At the r²SCAN level, molecular O$_2$ at an interstitial site in a-InGaZnO$_4$ with a reduced density of 5.24 g/cm³ (mean across sites adjacent to voids) (remark: a learned potential made the glass; not checked against measurements; only 4 of 8 sites gave a value; it may sooner change its charge at most sites; a lower hop is often missed; one hop doesn't show how mobile it is; the sites that gave a value needn't be typical) shows a lowest E$_m$ (single O$_2$ hop, q = 0) of 1.74 eV.
According to HSE06, the Tc$_\text{Ge}$ defect in rutile GeO$_2$ (charge +1, spin 1, about C2h symmetry, nucleus: Ge with 6 O at 1.85 to 1.91 Å, 2.93 Å from the atom with the most spin, mean of 2 alike) (remark: the ground state is unsure; the isotropic part lacks core polarization) has an isotropic component of the germanium-73 hyperfine tensor of -15.9 MHz and a ⁷³Ge dipolar hyperfine constant T (A∥ = a$_{iso}$ + 2T) of -0.51 MHz.